Simulation summary

Q: What does rev-vdW-DF2+SOC give for Mn₃Al₂Nb (P4/mmm) (same cell size and shape as HfAl₂Mn₃)?
A: The density of states within about 0.2 eV of the Fermi level is 1.107 states/eV per atom and the largest orbital moment on one atom, in size is 0.031 μB.

Task: estimate the r2SCAN+D3(BJ)-ATM+SOC result for LaCsSeTe (R3m).
Answer: calculated smallest direct gap 2.296 eV

Q: What does PBEsol give for Pd₃Sc₂Mg (P4/mmm) (uniaxial strain ε = +1.2% along [110]) (remark: doubtful)?
A: The density of states within about 0.2 eV of the Fermi level is 0.493 states/eV per atom.

Task: estimate the PET-OMat-S (machine-learned potential) result for GaAu₂Mn (Fm3̄m).
Answer: lowest optical phonon at the zone centre (negative if imaginary) 78.60 cm⁻¹

Task: estimate the r2SCAN result for niobium diphosphide (NbP₂) (C2/m) (+3.6% axial strain along [010] at fixed cross-section).
Answer: lowest optical phonon at the zone centre (negative if imaginary) 167.9 cm⁻¹

Task: estimate the AM05 result for CuTi₃ (Pm3̄n) (same cell size and shape as Ti₃Pd).
Answer: density of states within about 0.2 eV of the Fermi level 1.333 states/eV per atom

Q: What does LDA give for BaZnGa2Si (I-4m2)?
A: The volume is 20.4 Å³ per atom.

Q: What does r2SCAN give for Hf2Sn (I4/mcm)?
A: The resistivity from phonons at 300 K (in the basal plane) is 53.75 μΩ cm, the resistivity from phonons at 300 K (along c) is 26.55 μΩ cm, the electron-phonon coupling constant λ is 0.518 and the electrons' mean free path at 300 K is 7.419 nm.